DFT results

According to DFT (r2SCAN), Bi3CuSiSe7 (P63) has an E_form of -0.39 eV atom⁻¹.
According to HISS+SOC, a 2D sheet of W3Mo2S7Se3 (#8) (1 monolayer) (remark: doubtful) has an ionisation energy of 5.71 eV.
According to hybrid DFT (HSE06), the Va_V^{0} defect (5-fold site) in VNbO4 (#8) (36-atom simulation cell, with respect to the elemental phases) (remark: doubtful: it includes the strain energy of another functional's geometry) has a defect formation energy of 3.53 eV.
According to r2SCAN+D3(BJ)-ATM+SOC, a neutral H interstitial in HfPd2Ag (P4/mmm) (32-atom cell) has a mean density of states in a window of roughly ±0.4 eV centred on E_F of 0.337 states/eV per atom.
According to hybrid DFT (HSE06), MgZnGe2P4 (#82) has a calculated electronic band gap of 2.07 eV.
At the r2SCAN-L level, TiFePt2 (#123) (remark: doubtful) shows a mean density of states in a window of roughly ±0.4 eV centred on E_F of 0.520 states/eV per atom, a spin polarization near the Fermi level of -72.58 % and a largest local magnetic moment (spin contribution) of 2.508 μ_B.
At the rVV10 level, a 2D sheet of Hf4ZrS4Se6 (#8) (2-layer) shows an electron affinity of 5.23 eV.
At the DFT-PBEsol level, the Pt_Ir defect (4-fold site) in Mg2Ir5CuB2 (#127) (substituted fraction x = 1/20) shows an energy of substitution of -0.20 eV.
According to MACE-MPA-0 (machine-learned potential), VCo4Ga3 (#139) has an E_form of -0.29 eV atom⁻¹.
At the DFT (r2SCAN) level, Mn2Ag2AsS6 (C2/m) (remark: not the ground state) shows a net magnetic moment μ of 0.64 μ_B/atom.
At the DFT-PBEsol level, the (001) facet of Bi2SO6 (#15) (thickness t = 7.8 Å) shows a surface formation energy of 0.42 J/m².
According to HISS, the (101) facet of Zr2TiZn3 (#123) (thickness t = 6.1 Å) (remark: doubtful: it includes the strain energy of another functional's geometry) has a surface formation energy of 2.17 J/m².